hexagonal Ti5Si3 (pentatitanium trisilicide) [#193], O-vacancy pair (O_{i}–V_{Ti}), vacancy on the 4d Ti site by r²SCAN (remark: only metastable, as the same atoms are lower as a pair) -> ΔV_rel, 192-site supercell -1.1 Å^3, minimum interatomic distance between the defect atom and Si 1.72 Å, d(O–vac) 1.39 Å
interstitial O at the coincidence interface of Al3Sc(111) with N-terminated wurtzite AlN(000-1), one solute atom per 1.16 nm², matched at 4:13 surface cells, rotated by 13.9°, AlN strained by 3.2% and 3.2% by RPBE (remark: not checked against measurements; an idealized interface, with no sites tried inside the AlN) -> segregation energy at the most stable site, relative to an interstitial site in bulk Al3Sc (negative = favourable) -1.62 eV
CH2C(CH2)NH2* → CH2C(CH2)NH* + H* on Al/Cu-terminated η2-CuAl(001) (axes b < c < a) by harmonic transition-state theory on optB88-vdW//rev-vdW-DF2 (remark: the same calculation in rev-vdW-DF2 missed its lab check on barriers) -> log10 of the forward rate constant in s⁻¹ at 200 °C 2.6, log10 of the forward rate constant in s⁻¹ at 300 °C 4.3, log10 of the forward rate constant in s⁻¹ at 400 °C 5.6, log10 of the reverse reaction rate per site in s⁻¹ at unit coverages and 300 °C -0.7
Si(001) with an overlayer of Si4O5N2, Si atom (bonded to 3 O at 1.64 to 1.66 Å and 1 Si at 2.48 Å; 1.3 Å from the defect's centre; 4.2 Å into the amorphous Si4O5N2 from the interface) at an O vacancy (charge 0; 4.2 Å into the amorphous Si4O5N2 from the interface) in a stack by r2SCAN ΔSCF on HSE06 geometries (remark: atoms' shifts narrowly missed their lab check; one small model of the interface; the frozen core made Si's shifts 12% too large in test molecules) -> Si 2p binding energy shift with respect to the same atom without the defect -0.64 eV
amorphous indium gallium zinc oxide with an atomic ratio of In:Ga:Zn = 1:2:1, Ga atom (bonded to 5 O; 2.92 Å from the defect) at interstitial H (charge +1; as a hydroxyl; nearest metals Ga at 2.3 Å, In at 2.6 Å, Ga at 2.8 Å, Ga at 2.8 Å and Ga at 2.9 Å) by LAK on r2SCAN geometries (remark: such values missed their lab check; a learned potential made the glass) -> ⁷¹Ga quadrupole coupling C_Q (eQV_zz/h) -15.5 MHz
aqueous conversion of [Ru(NO3)(OH)3(H2O)2] (octahedral, triplet, ligand bound by 1 O) to [Ru(NO3)(OH)3(H2O)] (trigonal bipyramidal, singlet, ligand bound by 1 O), balanced by liquid water; ligand, in any protonation state: nitrate by ωB97M-V/SMD//B3LYP-D4 with 12 explicit outer waters and a learned potential's vibrations (remark: not checked against measurements; unsure by about 10 kJ/mol) -> standard Gibbs energy change at 25 °C 8.0 kJ mol⁻¹
hydroxylated α-Al2O3(0001) slab carrying 15.3 bridging OH groups per square nanometer of surface, N atom (in a molecule with no bond to the surface; bonded to C and N; accepting 2 H bonds from O) of intact adsorbed 1,2,4-triazole, coverage 0.73 per nm² by HSE06 ΔSCF on r2SCAN+rVV10 geometries (remark: not checked against measurements) -> core-level N 1s binding-energy shift (relative to N bonded to C and N in gaseous triazole) -1.41 eV
amorphous indium gallium zinc oxide with an atomic ratio of In:Ga:Zn = 1:4:1, Zn atom (bonded to 4 O at 1.90 to 2.00 Å), defect-free, quenched sample 5 by r²SCAN (remark: such values missed their lab check; a learned potential made the glass) -> C_Q(⁶⁷Zn) -13.2 MHz, quadrupole asymmetry parameter η 0.49
hydroxylated monoclinic HfO2(-111) slab carrying 2.3 bridging and 2.3 terminal OH groups per square nanometer, band of the antisymmetric Hf-O stretch of O bonded to two Hf (mixed with the antisymmetric Hf-O stretch of O bonded to three Hf; one mode per cell) at the reacting site after the step O-H* + O-Hf(OH)3* → (O)2Hf(OH)2* + H2O (earlier: HfCl4 binds at O-H and loses Cl as HCl, then H2O replaces the grafted group's Cl with OH, releasing HCl (three times)), 1.3 nm² cell by r2SCAN+rVV10 (remark: the product may have lower forms) -> average length of the stretching bonds 1.914 Å, Cartesian force constant of the bonded pair projected onto the bond axis 23.1 eV/Å²
α-quartz SiO2(0001) with 9.7 geminal silanol groups per nm², after substitution of Cl for OH at 9.7 per nm², recoil ejection of SiCl3 from the surface, kick along the outward normal to the group SiCl3 as a whole, which has 1 Si-O bond to the surface and whose Si lies 1.94 Å below the highest atom, 1.44 nm² cell at 0 K by r²SCAN -> length of the Si-O bond anchoring it to the surface prior to recoil 1.60 Å, group-internal mean Si–Cl bond length, pre-kick 2.01 Å, total Bader charge of the group before recoil 0.80 e, Bader charge on the kicked Si atom before the kick 2.99 e, mean Bader charge on the bonded O neighbors before the kick -1.62 e
zircon-type ZrSiO4, Si-site vacancy, net spin 0 μB at charge -2 and 1 μB at charge -3, in a metastable form at charge -3 by HISS (remark: one charge is never the lowest (negative U); such values missed their lab check) -> optical ionization energy (vertical) for electron detrapping from charge -3 1.99 eV, Eem for hole capture at q = -3 (vertical, if radiative) 5.42 eV
WCl5 adsorbate on tetragonal WSi2(112) (Si termination) precovered with N(CH3)2 at 3.2 nm⁻², 1.24 nm² cell by rev-vdW-DF2 (remark: this method missed its lab check on clean surfaces) -> adsorption energy (negative values indicate binding) -1.96 eV, E_ads − E_ads(clean surface), positive if weaker 0.94 eV
rutile germanium dioxide [#136], Si-vacancy pair (Si_{Ge}–V_{O}), in its lowest form at each charge by DD-r2SCAN (remark: not checked against measurements) -> minimum principal component of the elastic dipole tensor for q = 0 (positive = expansive) -18.1 eV, intermediate eigenvalue of the elastic dipole tensor in charge state 0 (positive for lattice expansion) -2.0 eV, largest eigenvalue of the defect force-dipole tensor at charge 0 (positive when the defect expands the lattice) 4.0 eV
an extra Ni atom in silicon-rich hydrogenated amorphous silicon nitride (SiN:H) with 13% H, charge 0, mean over cells by DD-PBE0 on r2SCAN geometries (remark: not checked against measurements; the glass is a bond-switching model) -> migration energy barrier to a distance of 10 Å, referenced to the lowest site 1.91 eV
adsorbate-free anatase TiO2(001), etch step CH3F(g) → CH3 (on 1 O) + F (on 1 Ti), with the surface's Ti-O parted (CH3F breaking its C-F bond), 1.28 nm² cell by rev-vdW-DF2//r2SCAN+rVV10 (remark: not checked against measurements; a higher saddle may lie on the way; the saddle covers only a later part of the step; the saddle covers only part of the step; the surface is metastable, as it has a lower form) -> transition-state energy relative to the final state, ETS − EFS 2.94 eV
tetragonal HfSiO4 (hafnium silicate) [#141], La-La pair (La_{Hf}–La_{Hf}), charge 0, spin 1, about C1 symmetry, nucleus: O with 1 Si at 1.65 Å and 2 Hf at 2.17 to 2.29 Å, 2.26 Å from the atom with the most spin by HSE06 (remark: the defect's images may have set the spin's place) -> isotropic hyperfine parameter a for ¹⁷O -25.7 MHz, ¹⁷O anisotropic HFCC A_aniso (A∥ = A_iso + 2A_aniso) -26.9 MHz, ¹⁷O CQ 3.96 MHz, η 0.83, net unpaired spin inside the atomic Voronoi polyhedron 0.321 electrons, local s-channel spin population (PAW-sphere projection) 0.009 electrons
vacant O site in amorphous In–Ga–Zn oxide (In:Ga:Zn = 3:2:1), mean over 5 sites with 2 In + 1 Ga + 1 Zn around the O site, Fermi level at the conduction band minimum, against ½O2 by HSE06 (remark: a learned potential made the glass; not checked against measurements) -> formation energy of the defect in the +2 charge state 2.96 eV
product complex of the gas-phase protolysis WCl6 + (CH3)3CNH2 → W((CH3)3CNH)Cl5 + HCl, singlet by ωB97X-D3(BJ) -> tungsten–chlorine distance for the bond that the reaction cleaves 3.98 Å, Mayer bond order of the W–Cl bond broken in the reaction 0.15, hydrogen–nitrogen distance for the bond that the reaction cleaves 1.13 Å, Mayer bond order of the H–N bond broken in the reaction 0.65, d(W–N) for the bond formed by the reaction 2.14 Å, Mayer bond order (MBO) of the W–N bond created during the reaction 0.69
C_Si defect near the polar-face SiO2/4H-SiC interface, 0.9 Å into the amorphous SiO2 from interface 2, the C face, (000-1), of 4H-SiC against SiO2, at a site bonded to 1 C + 3 O by HSE06 (remark: one site in one model; one charge is only metastable; this method missed its lab check) -> thermodynamic charge-state transition energy (0/-2) measured from the valence band top of amorphous SiO2 6.78 eV, CTL (0/-2) depth below the a-SiO2 CBM 0.69 eV, Et − Ev (-1/-2), 4H-SiC 3.84 eV, -1/-2 charge-transition level with respect to the 4H-SiC CBM, positive below it -0.71 eV, thermodynamic charge-state transition energy (-1/-2) measured from the valence band top of amorphous SiO2 6.15 eV, CTL (-1/-2) depth below the a-SiO2 CBM 1.32 eV
Si0.5Ge0.5(100)-(2×1), with one H on each dimer atom, then modified (H replaced by F: 6.5 per nm²), recoil ejection of Si from the surface, kick along the outward normal to the Si atom and not to its ligands, which has 3 Si-F and 1 Si-Ge bonds to the surface or its ligands and lies 0.98 Å below the highest atom, 1.22 nm² cell at 0 K, one trajectory after a recoil of 5.487 eV by r2SCAN molecular dynamics -> emission angle θ with respect to the surface normal as the SiF3 comes clear 3 deg, lateral kinetic energy of SiF3 as it clears the surface 0.00 eV, kinetic part of the SiF3 rovibrational energy at escape 1.27 eV, total kinetic energy of the slab atoms at the moment the SiF3 comes clear 0.08 eV, maximum slab-atom displacement d_max as the SiF3 clears the surface 0.23 Å
Ta substitution for Ti at the (113) TB of C54 TiSi2, one solute atom per 0.72 nm², with a the shortest axis and c the longest by r²SCAN (remark: not checked against measurements) -> lowest segregation energy, referenced to a substitutional site in bulk TiSi2 (negative values favour segregation) 0.13 eV
gas-phase insertion Ti(CH3)2Cp2 + SiH2 → Ti(SiH2CH3)(CH3)Cp2 by ωB97M-V//ωB97X-D3(BJ) (remark: this method missed its lab check on transition metals' reaction enthalpies) -> ΔH_rxn at 298 K -279.4 kJ mol⁻¹, ΔrG(100 °C, 1 bar) -218.4 kJ mol⁻¹, ΔrG(200 °C, 1 bar) -201.9 kJ mol⁻¹, ΔrG(300 °C, 1 bar) -185.5 kJ mol⁻¹, ΔrG(400 °C, 1 bar) -169.2 kJ mol⁻¹
AlN (aluminum nitride), Ir replacing Al, net spin 1 μB at charge -3 and 0 μB at charge -4 by r²SCAN (remark: an unsure charge correction; one charge would lose its carrier to a band; such values missed their lab check) -> lattice relaxation energy in charge state -3, starting from the relaxed structure of charge state -4 0.81 eV, Huang–Rhys S of the final charge state -3 after a vertical transition at the geometry of charge state -4 44, effective phonon energy ħΩ in charge state -3, along the -3/-4 configuration coordinate 14 meV, lattice relaxation energy in charge state -4, starting from the relaxed structure of charge state -3 0.89 eV, Huang–Rhys S of the final charge state -4 after a vertical transition at the geometry of charge state -3 38, effective phonon energy ħΩ in charge state -4, along the -3/-4 configuration coordinate 19 meV
the reaction SiH2I2* → SiHI2* + H* on Co/Si-terminated CoSi(100) precovered with 8.5 Cl per nm², 1.17 nm² cell by r2SCAN+rVV10//rev-vdW-DF2 (remark: the same calculation in rev-vdW-DF2 missed its lab check on clean surfaces' barriers; the surface itself rearranges; it may split as it lands; the layer rearranges into a higher form than its reference, and a lower one may exist; the slab's lower magnetic state isn't used) -> transition-state energy relative to the adsorbed reactant 1.61 eV